HSE06 on r2SCAN geometries gives an O atom (bonded to 3 In; 3.17 Å from the defect) at an O vacancy holding two H (charge 0; as two H on metals; the missing O was bonded to 2 In, 1 Ga and 1 Zn; nearest metals Ga at 1.8 Å, In at 2.2 Å, In at 2.3 Å, Zn at 2.3 Å and In at 3.6 Å) in a-InGaZnO4 (cooling rate 270 K/ps) (remark: such values missed their lab check; a learned potential made the glass) a NQCC C_Q for ¹⁷O of 4.95 MHz.
HSE06 on r2SCAN geometries gives an O atom (bonded to 1 In, 1 Ga and 1 Zn; 2.63 Å from the defect) at an O vacancy holding one H (charge +1; as H on metal; the missing O was bonded to 1 In, 1 Ga and 2 Zn; nearest metals Ga at 1.7 Å, Zn at 2.1 Å, Zn at 2.3 Å, In at 2.8 Å and Ga at 3.5 Å) in amorphous In-Ga-Zn-O (In:Ga:Zn = 1:3:2) (remark: such values missed their lab check; a learned potential made the glass) a NQCC C_Q for ¹⁷O of 5.48 MHz.
r²SCAN gives an O atom (bonded to 1 In and 3 Zn; 2.80 Å from the defect) at an O vacancy (charge +2; the missing O was bonded to 1 In, 1 Ga and 2 Zn; nearest metals Ga at 1.9 Å, In at 2.4 Å, Zn at 2.4 Å, Zn at 2.9 Å and Zn at 3.0 Å) in amorphous In-Ga-Zn-O (In:Ga:Zn = 3:1:2) (remark: such values missed their lab check; a learned potential made the glass; includes a lasting rearrangement of the glass) a NQCC C_Q for ¹⁷O of -2.63 MHz and an asymmetry parameter of the nuclear quadrupole interaction of 0.49.
HSE06 on r2SCAN geometries predicts that an O atom (bonded to 2 In, 1 Ga and 1 Zn at 1.92 to 2.22 Å) in amorphous In-Ga-Zn-O (In:Ga:Zn = 1:2:1) (quenched, defect-free, sample ID 3) (remark: such values missed their lab check; a learned potential made the glass) has a NQCC C_Q for ¹⁷O of 1.39 MHz.
r²SCAN predicts that an O atom (bonded to 1 In, 1 Ga and 2 Zn; 2.51 Å from the defect) at an O vacancy (charge 0; the missing O was bonded to 2 In and 2 Zn; nearest metals Zn at 1.6 Å, Zn at 1.7 Å, In at 1.9 Å, In at 2.6 Å and Ga at 3.4 Å) in amorphous In-Ga-Zn-O (In:Ga:Zn = 2:1:2) (remark: such values missed their lab check; a learned potential made the glass) has a NQCC C_Q for ¹⁷O of -2.47 MHz and an asymmetry parameter of the nuclear quadrupole interaction of 0.26.
LAK on r2SCAN geometries predicts that an O atom (bonded to 3 In and 1 Ga; 2.59 Å from the defect) at interstitial H (charge -1; as a hydroxyl; nearest metals Ga at 2.4 Å, In at 2.4 Å, Ga at 2.4 Å, In at 2.7 Å and Ga at 2.7 Å) in amorphous In-Ga mixed oxide with a molar In-to-Ga ratio of 2:1 (remark: such values missed their lab check; a learned potential made the glass; the structure isn't a minimum in HSE06; metals trap two of the electrons, and in HSE06 such forms are almost never as stable as charge +1; the sign means little, as η is near 1) has a NQCC C_Q for ¹⁷O of -3.11 MHz.
r²SCAN gives an O atom (bonded to 4 Zn; 2.61 Å from the defect) at interstitial H (charge -1; as H on metal; nearest metals Ga at 1.6 Å, Zn at 2.6 Å, Zn at 2.9 Å, Zn at 3.0 Å and Zn at 3.0 Å) in amorphous In-Ga-Zn-O (In:Ga:Zn = 1:1:4) (remark: such values missed their lab check; a learned potential made the glass; usually not the lowest form at this charge; the sign means little, as η is near 1) a NQCC C_Q for ¹⁷O of 2.83 MHz and an asymmetry parameter of the nuclear quadrupole interaction of 0.97.